| compound | symmetry | system | theory | remark | result |
|---|---|---|---|---|---|
| clean TiN(100) slab | - | Zr atom (bonded to 4 Cl, and to N of the surface) of intact adsorbed ZrCl4, 0.86 nm⁻² coverage | PBEsol ΔSCF on r²SCAN+rVV10 geometries | its lab check passed, but had no case like this; its calibration, in a metal, may not carry over; less sure for a transition metal in a compound | Zr 3d5/2 binding energy (referenced to the Fermi level, calibrated to one measured line) 180.28 eV |
| amorphous InGaZnO_x (In/Ga/Zn molar ratio 2/1/2) | - | H atom (neighbours Zn at 1.75 Å (which has 4 O), Zn at 1.82 Å (3 O); nearest O at 2.33 and 2.44 Å) with the most spin in its sphere at interstitial H (charge 0; as H on metal; nearest metals Zn at 1.7 Å, Zn at 1.8 Å, In at 2.9 Å, In at 3.3 Å and In at 3.5 Å) | LAK on r²SCAN geometries | a learned potential made the glass; the structure isn't a minimum in HSE06; this form is never the stable one in HSE06 | isotropic hyperfine constant A_iso of ¹H 743 MHz; ¹H hyperfine coupling tensor principal component (smallest in magnitude) 740 MHz; intermediate-magnitude principal value of the ¹H hyperfine tensor 742 MHz; ¹H HFCC (largest-magnitude principal component) 746 MHz |
| anatase (TiO2) | - | magnesium interstitial | r²SCAN with HSE06 band edges + a hydrogenic model with r²SCAN's band mass | a lower state may be missing; the host's gap is unsure | ε(2+/1+) − Ev 3.62 eV; Ec − ε(2+/1+) 0.02 eV; ε(1+/0) − Ev 3.63 eV; Ec − ε(1+/0) 0.00 eV |
| model structure 2 for the SiO2-on-Si(001) system | - | regular Si-Si bond with added 2 H (charge 0; 1.3 Å into the Si from the interface; nearest its centre are Si at 0.7 Å, Si at 1.7 Å and O at 1.9 Å) in a stack | PBEsol on HSE06 geometries | atoms' shifts narrowly missed their lab check; one small model of the interface; atoms move off their sites; the named bond stays whole, and another breaks | change in initial-state Si 2p binding energy caused by the defect at one atom 0.7 Å from its centre -0.34 eV; change in initial-state Si 2p binding energy caused by the defect at one atom 1.7 Å from its centre -0.14 eV; change in initial-state O 1s binding energy caused by the defect at one atom 1.9 Å from its centre -0.02 eV; change in initial-state O 1s binding energy caused by the defect at one atom 2.0 Å from its centre -0.03 eV; change in initial-state O 1s binding energy caused by the defect at one atom 2.8 Å from its centre -0.11 eV; change in initial-state Si 2p binding energy caused by the defect at one atom 3.0 Å from its centre 0.02 eV |
| (2×4) mixed-dimer phase of the bare InP(001) surface | - | neutral S atom on P's site, in-plane supercell area 2.77 nm² | rev-vdW-DF2//r²SCAN+rVV10 | r2SCAN+rVV10 missed its lab check | segregation energy from the seventh atomic layer to the top atomic layer (negative if favourable) -0.52 eV; segregation energy from the seventh atomic layer to the third atomic layer (negative if favourable) -0.49 eV |
| amorphous InGaZnO4 with 6.9 OH groups/nm² | - | surface Ga atom (bonded to 4 O; 1.6 Å below the adsorbate-free surface's top heavy atom) beside the adsorbed product of the step O-H* + O-GaMe2* → (O)2GaMe* + CH4 (earlier: GaMe3 binds at O-H and loses Me as CH4), 0.86 nm⁻² coverage | HSE06 ΔSCF on r²SCAN+rVV10 geometries | its lab check passed, but had no case like this; one small patch, and a learned potential made the glass; the surface is metastable, as it has a lower form; its calibration, in a metal, may not carry over; the product may have lower forms | gallium 2p3/2 ionisation energy referred to the adsorbate-free surface's vacuum level after calibration against a single measured line 1122.07 eV |
| amorphous InGaZnO_x (In/Ga/Zn molar ratio 2/1/1) | - | Zn atom (bonded to 4 O; 2.66 Å from the defect) at an O vacancy (charge +2; the missing O was bonded to 3 In and 1 Zn; nearest metals In at 2.2 Å, In at 2.6 Å, Zn at 2.7 Å, In at 2.7 Å and In at 3.3 Å) | DFT-r2SCAN | such values missed their lab check; a learned potential made the glass; includes a lasting rearrangement of the glass | QCC C_Q for Zn-67 -27.9 MHz; quadrupole asymmetry parameter η 0.67 |
| Si(001)(2×1)-H | - | band of the Ge-H stretch of GeH2 bonded to two Si (the lower in wavenumber of 2 such; one mode per cell) at the reacting site before the step H* + H* → H2(g) (with both atoms from the first of two neighbouring top atoms that aren't dimerised (SiH-H and GeH-H); each site atom also has an outer H), 2.4 nm² per periodic cell | rev-vdW-DF2 | not checked against measurements | integrated IR absorption intensity per cell, polarised along the surface normal 8.5 km/mol |
| the gas-phase dissociative electron attachment e⁻ + AlCl(NHtBu) → AlCl + NHtBu⁻ | - | - | ωB97M-V//ωB97X-D3(BJ) | not checked against measurements | thermodynamic threshold (T = 0 K) 1.30 eV |
| V single atom on pristine 1H-phase TaS2 monolayer, free-standing | - | at its final position after adsorption | rev-vdW-DF2 | - | V Bader charge 1.03 e; Hirshfeld atomic spin moment, V 0.00 μ_B; total spin magnetic moment 0 μ_B; nearest-neighbour V–S distance 2.17 angstrom; nearest-neighbour V–Ta distance 2.82 angstrom |
| 2H-phase MoSe2 (P63/mmc) with 2.08% As-for-Se substitution (dopant concentration 6.7×10²⁰ cm⁻³) | - | bulk layered compound, periodic impurities in the neutral charge state, lattice vectors from r2SCAN+rVV10 before doping, SOC off | r²SCAN on r²SCAN+rVV10 geometries | not checked against measurements | energy of the conduction valley at 0.25 of the way from K to H relative to the band edge (undoped host) 0.179 eV; change on doping in the energy of the conduction valley at 0.25 of the way from K to H relative to the band edge -0.006 eV; depth of the valence valley at K below the valence band edge (undoped host) 0.323 eV; change on doping in the depth of the valence valley at K below the valence band edge -0.022 eV |
| isolated system of one neutral neon atom and one neutral rhenium atom | - | lowest-energy electronic solution found, vs. two non-interacting atoms | scalar-relativistic ωB97M-V | not checked against measurements | interaction energy at a separation of 0.25 Å 7169.5 eV; interaction energy at a separation of 0.3 Å 4597.4 eV; interaction energy at a separation of 0.35 Å 3055.2 eV; interaction energy at a separation of 0.4 Å 2114.4 eV; interaction energy at a separation of 0.45 Å 1509.6 eV; interaction energy at a separation of 0.5 Å 1098.1 eV |
| dissociation of SrF2 into SrF and F in the gas phase | - | - | CCSD(T)//ωB97X-D3(BJ) | not checked against measurements | bond dissociation energy at 0 K 5.87 eV |
| baddeleyite-type HfO2 | - | rhodium interstitial, M_tot = 1 μ_B at q = 0, M_tot = 0 μ_B at q = -1 | DD-r²SCAN | one charge is never the lowest (negative U); a lower electronic state was found; one vibration describes it poorly; the host also self-traps holes; such values missed their lab check | PL FWHM (0 K, hole capture, initial charge -1) 0.39 eV |
| amorphous InGaZnO_x (In/Ga/Zn molar ratio 1/3/6) | - | Ga atom (neighbours O at 1.81, 1.81 and 1.89 Å; nearest metal Zn at 2.68 Å; 1.83 Å from the defect) with the most spin in its sphere at an O vacancy (charge +1; the missing O was bonded to 2 Ga and 2 Zn; nearest metals Ga at 1.8 Å, Zn at 2.2 Å, Zn at 2.4 Å, Ga at 3.0 Å and Zn at 3.1 Å) | DFT-r2SCAN | not checked against measurements; a learned potential made the glass; it may ionize in a larger cell; this method's Ga and In couplings were 30 to 70% too small in two measured radicals; the isotropic part lacks core polarization; this form is never the stable one in HSE06 | isotropic component of the ⁶⁹Ga hyperfine coupling tensor 1729 MHz; ⁶⁹Ga principal HFCC (smallest in magnitude) 1662 MHz; gallium-69 principal hyperfine parameter A of intermediate magnitude 1666 MHz; largest-magnitude principal value of the ⁶⁹Ga hyperfine tensor 1859 MHz |
| the gas-phase dissociative ionization e⁻ + Ru(CO)3(N2) → Ru(CO)2(N2) + CO⁺ + 2 e⁻ | - | - | r²SCAN-D4//ωB97X-D3(BJ) | not checked against measurements | thermodynamic threshold (T = 0 K) 15.74 eV |
| amorphous InGaZnO_x (In/Ga/Zn molar ratio 1/1/2) | - | Ga atom (bonded to 5 O; 2.94 Å from the defect) at interstitial H (charge -1; as a hydroxyl; nearest metals Zn at 2.3 Å, Zn at 2.4 Å, In at 2.5 Å, Ga at 2.6 Å and Ga at 2.8 Å) | LAK on r²SCAN geometries | such values missed their lab check; a learned potential made the glass; it may ionize in a larger cell; metals trap two of the electrons, and in HSE06 such forms are almost never as stable as charge +1 | ⁷¹Ga C_Q -28.6 MHz |
| the reaction TiF2* + H* → TiF* + HF* on Si-terminated C49-TiSi2(021) (axes a < c < b) | - | - | r²SCAN+rVV10//rev-vdW-DF2 | the same calculation in rev-vdW-DF2 missed its lab check; the surface itself rearranges; the saddle is only one stage's, and another may be higher; DFT didn't follow the whole path | Ea relative to separately adsorbed reactants 1.89 eV |
| the reaction Ni(CH2CHCH2)* → Ni(CH2CHCH)* + H* on Ni-terminated δ-Ni2Si(100) (axes b < a < c) | - | - | r²SCAN+rVV10//rev-vdW-DF2 | the same calculation in rev-vdW-DF2 missed its lab check | ETS − EIS, with the adsorbed reactant as initial state 0.78 eV |
| dissociation of GaClBr into GaCl and Br in the gas phase | - | - | B2GP-PLYP-D3(BJ)//ωB97X-D3(BJ) | not checked against measurements | bond dissociation energy at 0 K 1.51 eV |
| hydroxylated monoclinic ZrO2 (-111) surface with a bridging OH density of 4.5 nm⁻² | - | reaction MoCl5 → MoCl4* + Cl* at a full inhibitor layer of butylphosphonic acid (bound by BuPO3H2 + OH* → PC4H10O3* + H2O; 4.5 per nm²), less one molecule per cell,, at a gas pressure of 10 Pa, in a 1.33 nm² simulation cell | transition-state theory on HSE06-D3(BJ)//r²SCAN+rVV10 | not checked against measurements; a product has no bond to the surface, and might desorb; a surface atom is drawn up, over an unknown barrier; an unconfirmed saddle; the reference layer relaxed to a lower form; with estimated vibrations | log10 of the site-normalized net reaction rate in s⁻¹ at 250 °C, with competing channels neglected -6.6; log10 of the site-normalized net reaction rate in s⁻¹ at 400 °C, with competing channels neglected -5.2; log10 of the site-normalized net reaction rate in s⁻¹ at 550 °C, with competing channels neglected -4.3 |
| heavily doped SiGe (F-43m) with 3.12% substitution of Si by Sb ([Sb] = 7.3×10²⁰ cm⁻³) | - | ordered alloy supercell, periodic charge-neutral doping, pristine r2SCAN lattice constants, SOC not included | HSE06 on r²SCAN geometries | this method missed its lab check | computed dopant-induced band-gap change ΔEg between host-derived band edges -0.033 eV |
| the aqueous oxidation of the Si-Si bond of Si(SiH3)(OH)2-SiH3 (a cluster model of silicon) by H2O2 with HF | - | 3 further explicit waters, etchant at 1 mol/L, its parts already together, multistep oxidation | ωB97M-V/SMD//B3LYP-D4 | this method missed its lab check | effective activation Gibbs energy at 25 °C (maximum rise above the lowest preceding minimum, reactants included) 89.4 kJ mol⁻¹; per-bond log10 TST rate (rate in s⁻¹) for 1 M preassociated etchant at T = 25 °C -2.9 |
| gas-phase dissociative electron attachment e⁻ + Si(nPr)(OMe)2 → Si(nPr)(OMe) + OCH3⁻ | - | - | B2GP-PLYP-D3(BJ)//ωB97X-D3(BJ) | not checked against measurements | thermodynamic threshold (T = 0 K) 1.91 eV |
| the reaction Ir(MeCp)(chd)* + O* → Ir(cyclo[CH2CHCHCHCHCH])(MeCp)* + OH* on Ir(111) precovered with 5.0 O per nm² | - | 1.61 nm² cell, chd: 1,3-cyclohexadiene | harmonic transition-state theory on rev-vdW-DF2 | this method missed its lab check on clean surfaces' barriers; may be too fast, as any rise to the separated fragments isn't counted | 200 °C forward rate constant per site at unit coverages, log10(k/s⁻¹) 2.4; 300 °C forward rate constant per site at unit coverages, log10(k/s⁻¹) 4.4; 400 °C forward rate constant per site at unit coverages, log10(k/s⁻¹) 5.8 |
| reaction AlH(acac)* → Al(acac)* + H* on Al/Ir-terminated IrAl(110) | - | acac: acetylacetonate | harmonic transition-state theory on optB88-vdW//rev-vdW-DF2 | the same calculation in rev-vdW-DF2 missed its lab check on barriers; a bond is so stretched that an adsorbate may be little more than its pieces | log10(kf/s⁻¹) at 200 °C 11.6; log10(kf/s⁻¹) at 300 °C 11.9; log10(kf/s⁻¹) at 400 °C 12.1 |
| Cu2O | Pn-3m | nitrogen at the oxygen position | DFT-HSE06 | not checked against measurements | highest stable defect charge state 1 e; lowest stable charge state q -1 e |
| vapor-phase conversion of MoO2Cl2 and Si2H6 into MoH(O)2Cl and SiH3SiH2Cl by exchange of ligands | - | - | PW6B95-D3(BJ)//ωB97X-D3(BJ) | not checked against measurements | ΔH‡ (298 K, singlet path, vs. separated reactants) 102.5 kJ mol⁻¹ |
| molecular O2 trapped interstitially in an amorphous In/Ga/Zn oxide, In:Ga:Zn = 3:1:2 | - | at the edge of a void, where it stays an S = 1 O2 molecule at net charge 0, neither O attached to a metal atom | HSE06 (relaxed in HSE06) | a learned potential made the glass; not checked against measurements, and a related check on crystals missed; one site in one model | Ec − ε(0/2-) 0.06 eV; Ec − ε(0/1-) 0.31 eV; Ec − ε(1-/2-) -0.18 eV |
| amorphous SiO2 with 4.1 OH/nm² | - | tetrakis(dimethylamido)titanium adsorbed on a full inhibitor layer of bis(dimethylamino)dimethylsilane (bound by SiMe2(NMe2)2 + H* → SiC4H12N* + C2H7N; 2.1 per nm²), in-plane cell area 1.45 nm² | transition-state theory on optB88-vdW//r²SCAN+rVV10 | not checked against measurements; one patch of a glass that a learned potential made; the slab has a lower form; with estimated vibrations | base-10 logarithm of the rate constant for desorption of the intact molecule in s⁻¹ at 150 °C 8.6; base-10 logarithm of the rate constant for desorption of the intact molecule in s⁻¹ at 250 °C 10.6; base-10 logarithm of the rate constant for desorption of the intact molecule in s⁻¹ at 350 °C 11.9 |
| reaction Ni(tmeda)Cl2* → NiCl2* + tmeda* on Ni/Si-terminated NiSi(111) | - | tmeda: tetramethylethylenediamine | rev-vdW-DF2 | this method puts whole depositions too far uphill | ΔrE for separately adsorbed species -1.59 eV |
| wurtzite AlN | P63mc | B on Al's site next to Mg on Al's site, in its lowest form at each charge | DFT-HSE06 | not checked against measurements | change in defect formation energy at -1.5% volumetric strain under hydrostatic deformation, charge state 0 6 meV; change in defect formation energy at +1.5% volumetric strain under hydrostatic deformation, charge state 0 -13 meV; strain-induced shift in formation energy under -2% in-plane biaxial strain on (001), charge state q = 0 48 meV; strain-induced shift in formation energy under +2% in-plane biaxial strain on (001), charge state q = 0 -135 meV; formation enthalpy change of the defect in charge state 0 with uniaxial loading along [100] to -1% strain, preferred orientation -48 meV; formation enthalpy change of the defect in charge state 0 with uniaxial loading along [100] to +1% strain, preferred orientation -54 meV |